Computed values

cubic YPtAuIn [#216] by r²SCAN => unit-cell parameter a 6.862 angstrom
Sc2Fe3Al [P63/mmc], Zr substituting for Sc, 1 in 12 by r²SCAN => unit-cell parameter a 5.076 angstrom, cell parameter along the c axis 8.231 angstrom, ⟨d_NN⟩ (dopant site, 16-fold coordination) 2.997 angstrom, ΔV/V (per-atom volumes) -0.011 %
cubic Pt₇Cu [#225], Fe dopant on a Pt site (Fe(Pt)) (next to 12 Pt), 1-in-28 replacement by PBEsol => unit-cell parameter a 7.744 angstrom, ⟨d_NN⟩ (dopant site, 12-fold coordination) 2.700 angstrom, ΔV/V (per-atom volumes) -0.707 %
Ti₂GaC MAX phase, Mg dopant on a Ti site (Mg(Ti)), 1-in-16 replacement by r²SCAN => unit-cell parameter a 3.074 angstrom, cell parameter along the c axis 13.41 angstrom, ⟨d_NN⟩ (dopant site, 3-fold coordination) 2.255 angstrom, ΔV/V (per-atom volumes) 0.772 %
trigonal Mg₂Zn₄SSe₅ [#156], Al dopant on a Zn site (Al(Zn)) (site 4 of 4), 25% Al substitution by r²SCAN => unit-cell parameter a 4.115 angstrom, cell parameter along the c axis 19.55 angstrom, ⟨d_NN⟩ (dopant site, 4-fold coordination) 2.459 angstrom, ΔV/V (per-atom volumes) 2.419 %
tetragonal VWSn [#139] by PBEsol => unit-cell parameter a 3.152 angstrom, cell parameter along the c axis 21.26 angstrom, crystallographic density D_x 11.12 g/cm3, mean nearest-neighbor separation 2.684 angstrom, separation of the closest pair of atoms 2.623 angstrom
trigonal ZrNb₂Si₂C₅ [#156], Al dopant on a Si site (Al(Si)) (site 2 of 2), 1-in-8 replacement by r²SCAN => unit-cell parameter a 3.310 angstrom, cell parameter along the c axis 13.87 angstrom, ⟨d_NN⟩ (dopant site, 4-fold coordination) 2.064 angstrom, ΔV/V (per-atom volumes) 0.779 %
tetragonal Ba₂Au₄AlGe₃ [#115] by r²SCAN => unit-cell parameter a 4.579 angstrom, cell parameter along the c axis 10.80 angstrom
karrooite (magnesium dititanate) [#63], Sb dopant on a Ti site (Sb(Ti)), 1-in-12 replacement by r²SCAN => unit-cell parameter a 3.755 angstrom, unit-cell parameter b 9.751 angstrom, cell parameter along the c axis 10.04 angstrom, ⟨d_NN⟩ (dopant site, 6-fold coordination) 1.982 angstrom, ΔV/V (per-atom volumes) 1.277 %
tetragonal Sr₂TeH₂ [#139] by r²SCAN => unit-cell parameter a 4.170 angstrom, cell parameter along the c axis 13.03 angstrom
rhombohedral Ba₂Mg₁₇ [#166], Sr dopant on a Ba site (Sr(Ba)), 1-in-4 replacement by r²SCAN => unit-cell parameter a 10.60 angstrom, cell parameter along the c axis 15.49 angstrom, ⟨d_NN⟩ (dopant site, 19-fold coordination) 3.886 angstrom, ΔV/V (per-atom volumes) -0.799 %
Mg3Cd5S8 [R3m] by r²SCAN => unit-cell parameter a 4.100 angstrom, cell parameter along the c axis 80.31 angstrom
rhombohedral sodium niobium oxide [#161], Pb dopant on a Na site (Pb(Na)), 1-in-8 replacement by PBEsol => unit-cell parameter a 5.537 angstrom, cell parameter along the c axis 13.64 angstrom, ⟨d_NN⟩ (dopant site, 6-fold coordination) 2.641 angstrom, ΔV/V (per-atom volumes) 1.219 %
Cd3HgZn3S7 [R3m] by r²SCAN => unit-cell parameter a 3.994 angstrom, cell parameter along the c axis 69.56 angstrom
rhombohedral ordered Ta₀.₆₂₅Nb₀.₃₇₅C [#166], N dopant on a C site (N(C)) (site 1 of 4), 4.17% N substitution by r²SCAN => unit-cell parameter a 3.159 angstrom, cell parameter along the c axis 61.93 angstrom, ⟨d_NN⟩ (dopant site, 6-fold coordination) 2.295 angstrom, ΔV/V (per-atom volumes) -0.115 %
orthorhombic ordered W₀.₅Mo₁.₅CuAl₅ [#65] by r²SCAN => unit-cell parameter a 7.513 angstrom, unit-cell parameter b 16.44 angstrom, cell parameter along the c axis 3.755 angstrom
HfMoSb4 [Cm], As substituting for Sb (next to 3 Hf and 2 Mo), 1 in 32 by r²SCAN => unit-cell parameter a 10.28 angstrom, unit-cell parameter b 3.661 angstrom, cell parameter along the c axis 8.422 angstrom, ⟨d_NN⟩ (dopant site, 5-fold coordination) 2.838 angstrom, ΔV/V (per-atom volumes) -0.647 %
Y2S2Se [Immm], As substituting for S, 1 in 14 by r²SCAN => unit-cell parameter a 4.027 angstrom, unit-cell parameter b 5.410 angstrom, cell parameter along the c axis 12.76 angstrom, ⟨d_NN⟩ (dopant site, 4-fold coordination) 2.892 angstrom, ΔV/V (per-atom volumes) 0.489 %
tetragonal ScCuOS [#129] by HSE06 => unit-cell parameter a 3.630 angstrom, cell parameter along the c axis 8.303 angstrom, crystallographic density D_x 4.751 g/cm3, mean nearest-neighbor separation 2.240 angstrom, separation of the closest pair of atoms 2.077 angstrom
rhombohedral Hf₂Te₃ [#148], P dopant on a Te site (P(Te)), 1-in-18 replacement by r²SCAN => unit-cell parameter a 6.983 angstrom, cell parameter along the c axis 19.75 angstrom, ⟨d_NN⟩ (dopant site, 4-fold coordination) 2.582 angstrom, ΔV/V (per-atom volumes) -1.048 %
rhombohedral Ca₄MgIn₃ [#166], Hg dopant on an In site (Hg(In)) (14-fold site), 1-in-12 replacement by r²SCAN => unit-cell parameter a 5.435 angstrom, cell parameter along the c axis 26.80 angstrom, ⟨d_NN⟩ (dopant site, 14-fold coordination) 3.547 angstrom, ΔV/V (per-atom volumes) -0.581 %
orthorhombic La₄Ni₃Sb₈ [#42] by r²SCAN => unit-cell parameter a 8.830 angstrom, unit-cell parameter b 8.830 angstrom, cell parameter along the c axis 20.07 angstrom
cubic Be₃ZnTe₄ [#215] by PBEsol => unit-cell parameter a 5.730 angstrom, crystallographic density D_x 5.321 g/cm3, mean nearest-neighbor separation 2.466 angstrom, average bond length from Te to its 4 closest atoms 2.482 angstrom
1T-silicon ditelluride [#164], Re dopant on a Si site (Re(Si)), 1-in-9 replacement by r²SCAN+rVV10 => unit-cell parameter a 3.824 angstrom, cell parameter along the c axis 6.611 angstrom, ⟨d_NN⟩ (dopant site, 6-fold coordination) 2.661 angstrom, ΔV/V (per-atom volumes) -0.570 %
Rh₂CoSe₆, slab cut parallel to the (100) plane, ~9 Å thick, indexed on the ordered crystal's axes by PBEsol => unit-cell parameter a 3.650 angstrom, unit-cell parameter b 4.821 angstrom, mean nearest-neighbor separation 2.393 angstrom, vertical distance between the top and bottom atoms 7.603 angstrom
orthorhombic ordered WS₁.₅Se₀.₅ [#44] by r²SCAN+D3(BJ) => unit-cell parameter a 3.198 angstrom, unit-cell parameter b 25.24 angstrom, cell parameter along the c axis 5.538 angstrom
trigonal RbGaBiH [#156], Te dopant on a Bi site (Te(Bi)), 25% Te substitution by r²SCAN => unit-cell parameter a 4.611 angstrom, cell parameter along the c axis 6.112 angstrom, ΔV/V (per-atom volumes) 1.229 %
orthorhombic Ni₂GaGe₂ [#59] by r²SCAN => unit-cell parameter a 4.025 angstrom, unit-cell parameter b 4.118 angstrom, cell parameter along the c axis 8.403 angstrom, crystallographic density D_x 7.924 g/cm3, mean nearest-neighbor separation 2.449 angstrom, separation of the closest pair of atoms 2.443 angstrom
tetragonal Rb₂NiBr₅ [#107], Ba dopant on a Rb site (Ba(Rb)), 1-in-8 replacement by r²SCAN => unit-cell parameter a 7.531 angstrom, cell parameter along the c axis 9.720 angstrom, ⟨d_NN⟩ (dopant site, 10-fold coordination) 3.476 angstrom, ΔV/V (per-atom volumes) 0.110 %
tetragonal Nb₅Mo₄Fe [#123] by PBEsol => unit-cell parameter a 3.174 angstrom, cell parameter along the c axis 15.73 angstrom, crystallographic density D_x 9.472 g/cm3, mean nearest-neighbor separation 2.733 angstrom, separation of the closest pair of atoms 2.691 angstrom
tetragonal Li₂HgBr₄ [#111], In dopant on a Hg site (In(Hg)), 1-in-4 replacement by r²SCAN => unit-cell parameter a 5.923 angstrom, cell parameter along the c axis 5.898 angstrom, ⟨d_NN⟩ (dopant site, 4-fold coordination) 2.767 angstrom, ΔV/V (per-atom volumes) 1.348 %
rhombohedral La₄InGa₂ [#166] by r²SCAN => unit-cell parameter a 5.334 angstrom, cell parameter along the c axis 25.99 angstrom, crystallographic density D_x 6.301 g/cm3, mean nearest-neighbor separation 3.163 angstrom, separation of the closest pair of atoms 3.105 angstrom